Calculated properties

| Compound | Symmetry | Case | Method | Remark | Result | lab value |
|---|---|---|---|---|---|---|
| magnetite (iron(II,III) oxide) | #227 | -2.4% uniaxial strain parallel to [111] | PBE | not the ground state; doubtful: the cells may be in different spin or electronic states, so their differences needn't come from the stated change | magnetic moment per atom 1.67 μ_B/atom | unstrained Fe3O4 (Fd-3m): saturation moment per atom 0.586 μB (approximate) |
| ZrSi₄GeN₈ | #82 | (001) biaxial strain, ε_∥ = +1.6%, ε_⊥ = 0 | PBE | - | m_e* 0.42 m_e | - |
| CdHgIn₂Al₂O₈ | #6 | (001) biaxial strain, ε_∥ = -2.4%, ε_⊥ = 0 | PBE | - | computed E_gap 0.63 eV | - |
| InGaAl₂N₄ | #6 | +1.5% uniaxial strain parallel to [100] | PBEsol | - | longest N–neighbour distance in the first coordination sphere 2.164 Å; mean transverse normal strain -0.323 % | - |